formula & space group & case & theory & remark & specific surface energy [J m⁻²] \\
\hline
ZrNbC2 & P63/mmc & (10-11) surface & r2SCAN meta-GGA & - & 2.57 \\
Ba4Ti4Ge5O22 & C2/m & (20-1) surface & r2SCAN meta-GGA & may be polar & 1.38 \\